First-principles data

KPb<sub>2</sub>Br<sub>5</sub> in I4/mcm, tetragonal / r2SCAN / electronic dielectric permittivity ε<sub>el</sub> (r2SCAN meta-GGA): 4.63
Sb<sub>3</sub>AsO<sub>2</sub>S<sub>4</sub> in P-1, triclinic / r2SCAN / electronic dielectric permittivity ε<sub>el</sub> (r2SCAN meta-GGA): 7.15
LiCa2SiN3 in C2/m / r2SCAN / electronic dielectric permittivity ε<sub>el</sub> (r2SCAN meta-GGA): 4.77
Na<sub>2</sub>Ca<sub>3</sub>AuSb<sub>3</sub> in Amm2, orthorhombic / r2SCAN / electronic dielectric permittivity ε<sub>el</sub> (r2SCAN meta-GGA): 11.03
KAu(BrO<sub>3</sub>)<sub>4</sub> in P1, triclinic / r2SCAN / electronic dielectric permittivity ε<sub>el</sub> (r2SCAN meta-GGA): 3.14
chalcopyrite MgSnP<sub>2</sub> / r2SCAN / electronic dielectric permittivity ε<sub>el</sub> (r2SCAN meta-GGA): 8.10
Cs2SnICl3 in Cmc21 / r2SCAN / electronic dielectric permittivity ε<sub>el</sub> (r2SCAN meta-GGA): 3.58
Rb2BiS2F in P-3m1 / r2SCAN / electronic dielectric permittivity ε<sub>el</sub> (r2SCAN meta-GGA): 5.29
Zn<sub>3</sub>TeO<sub>6</sub> in R3, rhombohedral / r2SCAN / electronic dielectric permittivity ε<sub>el</sub> (r2SCAN meta-GGA): 4.18
Cs2Sn2O3 in R3m / r2SCAN / electronic dielectric permittivity ε<sub>el</sub> (r2SCAN meta-GGA): 3.79
CsTlTeS2 in Cc / r2SCAN / electronic dielectric permittivity ε<sub>el</sub> (r2SCAN meta-GGA): 6.75
Al<sub>2</sub>WO<sub>6</sub> in P-31m, trigonal / r2SCAN / electronic dielectric permittivity ε<sub>el</sub> (r2SCAN meta-GGA): 4.83
Li<sub>2</sub>BaSnS<sub>4</sub> in I-42m, tetragonal / r2SCAN / electronic dielectric permittivity ε<sub>el</sub> (r2SCAN meta-GGA): 4.57
ScOCl in R-3m, rhombohedral / r2SCAN / electronic dielectric permittivity ε<sub>el</sub> (r2SCAN meta-GGA): 3.71
CsIF in I4/mmm, tetragonal / r2SCAN / electronic dielectric permittivity ε<sub>el</sub> (r2SCAN meta-GGA): 2.98
ScHI<sub>2</sub> in R3m, rhombohedral / r2SCAN / electronic dielectric permittivity ε<sub>el</sub> (r2SCAN meta-GGA): 6.21